- 3C-SiC (F-43m), Pt on Si's site, in its lowest form at each charge: HSE06 hybrid DFT (remark: the spin is unsure; not checked against measurements) algebraically smallest eigenvalue of Pij, the elastic dipole tensor, in the 0 charge state (positive if the crystal expands) 4.9 eV, middle principal value of the elastic dipole tensor Pij at q = 0 (positive = expands the crystal) 11.7 eV, maximum eigenvalue of the elastic dipole tensor Pij for q = 0 (positive = expansive) 11.7 eV